{"compound": "Hf6 N8 Nb1 V1", "space_group": "P2/m, No. 10", "method": "r²SCAN", "remark": "doubtful", "formation energy referenced to the R3̄m phases of Hf₃VN₄ and Hf₃NbN₄ [meV/atom]": -22.93}